crystal & space group & functional & result \\
\hline
SrPtAl11 & C2/m & DFT (r2SCAN) & number of electrons in occupied 5d states per Pt atom 9.0; centre of gravity of the occupied Pt 5d states with respect to the Fermi energy -4.83 eV; number of electrons in occupied 3p states per Al atom 2.2; centre of gravity of the occupied Al 3p states with respect to the Fermi energy -4.27 eV \\
spinel CdIn2O4 & Fd-3m & DFT (r2SCAN) & number of electrons in occupied 2p states per O atom 5.0; band center ε_2p − E_VBM of occupied O states -1.72 eV \\
Ca3Al4Si2 & P-62m & DFT (r2SCAN) & number of electrons in occupied 3p states per Al atom 2.4; centre of gravity of the occupied Al 3p states with respect to the Fermi energy -3.40 eV; number of electrons in occupied 3p states per Si atom 3.6; centre of gravity of the occupied Si 3p states with respect to the Fermi energy -2.49 eV \\
tetragonal Mg14ZnFeO16 & P4/mmm, #123 & r²SCAN+U & number of electrons in occupied 3d states per Zn atom 9.9; band center ε_3d − E_VBM of occupied Zn states -5.86 eV; number of electrons in occupied 3d states per Fe atom 6.2; band center ε_3d − E_VBM of occupied Fe states -3.36 eV; number of electrons in occupied 2p states per O atom 5.5; band center ε_2p − E_VBM of occupied O states -3.83 eV \\